Calculated properties

Formula, Case, Functional, Remark, Result
Cu at the Σ3 (110) twist grain boundary in bcc Mo, one solute atom per 0.84 nm², r²SCAN, only its sign was checked against measurements, "Rice-Wang change in cleavage work per impurity atom (negative when embrittling), impurity at its minimum-energy site on either cleaved surface -0.57 eV; W_sep(segregated) − W_sep(clean), solute at the lowest-energy site on either fracture surface -0.11 J/m^2"
F atom at the [1-100]-axis symmetric tilt grain boundary on the (11-21) plane of hcp Ru, area per solute atom of 0.84 nm², r²SCAN, only its sign was checked against measurements; the host has moments that may be an artifact, "Δ(2γ_int) per solute atom in the Rice-Wang model, solute in the as-cleaved position (negative = embrittling) -4.39 eV; change in ideal work of separation per area, solute remaining where cleavage leaves it -0.84 J/m^2"
Ni at the Σ11 (113)[1-10] symmetric tilt grain boundary of fcc Cu, area per solute atom of 0.85 nm², r²SCAN, only its sign was checked against measurements, "Rice-Wang change in cleavage work per impurity atom (negative when embrittling), impurity at its minimum-energy site on either cleaved surface -0.03 eV; W_sep(segregated) − W_sep(clean), solute at the lowest-energy site on either fracture surface -0.01 J/m^2"